According to hybrid DFT (HSE06), Be1 Hg1 S4 Zn2 (R3m) has a calculated VBM–CBM gap of 2.13 eV.
At the rigid-ion Morse (force field) level, Al4 Ba1 O8 Sr1 (P-31m) shows a cell volume per atom of 13.0 Å³/atom.
According to BEEF-vdW, Ag1 Mo4 (I4/m) has a DOS within ~0.2 eV of E$_F$ of 1.015 states/eV per atom.
According to DFT (r2SCAN), Br3 Cs1 Cu1 (I4/mmm) has an E$_f$ of -1.22 eV atom⁻¹.
At the MACE-MPA-0 (machine-learned potential) level, cubic SrHfO3 (Pm-3m) shows a cell volume per atom of 14.2 Å³/atom.
According to MACE-MPA-0 (machine-learned potential), B1 Ni6 Ti2 (Fm-3m) has a compression modulus of 187 GPa.
When unstrained SiC (6H, P63mc) is measured, the band gap is 3.03 eV. According to r2SCAN+D4, 87R-SiC (R3m) (+2.4% biaxial strain in the (0001) plane) has a calculated VBM–CBM gap of 2.22 eV.
According to DD-r2SCANH, PbH3Br (Cmc21) has a calculated VBM–CBM gap of 5.34 eV.
According to DFT (LDA), Cu1 In4 Mn1 Sc2 (Amm2) has a net spin moment of 0.30 Bohr magnetons per atom.
According to hybrid DFT (HSE06), P1 Sn1 Te3 (P2$_1$/m) (in the SnAsTe$_3$ lattice) has a DOS within ~0.2 eV of E$_F$ of 0.357 states/eV per atom.
At the MACE-MPA-0 (machine-learned potential) level, Al1 Ga1 Se4 Sr1 (P4/nbm) shows an E$_f$ of -1.17 eV atom⁻¹.
At the hybrid DFT (HSE06) level, Ca2 In9 La1 (I4/mmm) (I4/mmm ordering, 67% unlike pairs) shows a calculated VBM–CBM gap of 0.00 eV.
At the DFT-PBEsol level, Li1 Rb1 Se1 (P4/nmm) ([100] axis strained uniaxially by -1.2%) shows an E(ε) − E(0) of 0.506 meV/atom and a uniaxial stress (+ tensile, − compressive) of -0.489 GPa.
At the PBEsol+DMFT level, Ti4CoRh (P4/mmm) shows a largest lasting magnetic moment of any d shell in the paramagnetic regime of 0.307 Bohr magnetons, a largest instantaneous d-shell magnetic moment of 1.645 Bohr magnetons and a ratio of the quasiparticle effective mass to the band mass of 1.309.
At the DFT (r2SCAN) level, φ-AgIn2 (I4/mcm) (+0.75% uniaxial strain along [001]) shows a DOS within ~0.2 eV of E$_F$ of 0.377 states/eV per atom.
At the hybrid DFT (HSE06) level, B1 Co6 Ta2 (Fm-3m) (spin-polarized, FM) shows a calculated VBM–CBM gap of 0.00 eV.
According to N12, Ge1 O8 Si1 Sn2 (Pmma) (remark: doubtful: it includes the strain energy of another functional's geometry) has an E$_f$ of -1.87 eV atom⁻¹.
According to DFT (r2SCAN), Mg1 Te6 Zn5 (P3m1) has a cell volume per atom of 29.4 Å³/atom.
At the PBEsol+DMFT level, Ag1 Co3 Cu2 In2 (R3m) shows a largest lasting magnetic moment of any d shell in the paramagnetic regime of 0.846 Bohr magnetons, a largest instantaneous d-shell magnetic moment of 1.579 Bohr magnetons and a ratio of the quasiparticle effective mass to the band mass of 2.618.
At the DFT-PBEsol level, Ge1 Hg1 S1 (Pmn2$_1$) (remark: without LO-TO splitting) shows a highest optical phonon frequency at Γ of 282 cm-1.
According to DFT (r2SCAN), Bi3 Br1 O4 (P4/mmm) has an elastic stiffness constant C$_{13}$ of 33.25 GPa, an elastic stiffness constant C$_{33}$ of 78.66 GPa, an elastic stiffness constant C$_{44}$ of 22.79 GPa, a Poisson's ratio ν$_H$ in the Hill approximation of 0.284, a v$_L$ (polycrystal) of 3.633 km s⁻¹ and a transverse acoustic velocity v$_T$ in polycrystalline form of 1.997 km s⁻¹.
According to DFT-PBEsol, Pb2 S1 Te1 (Cm) has a total-energy difference E − E(ordered C2/m) of -7.460 meV/atom.
When unstrained In1 S1 (orthorhombic, Pnnm) is measured, the electron mass is 0.4 m_e. At the hybrid DFT (HSE06) level, In1 S1 (Pnnm) ([001] axis strained uniaxially by +0.5%) shows a conduction-band effective mass of 0.47 m_0.
At the DFT-PBEsol level, Br1 Cs1 S3 (R3m) (in the CsS$_3$Cl lattice) (remark: doubtful) shows a harmonic mean of the directional hole effective masses of 2.862 m_0.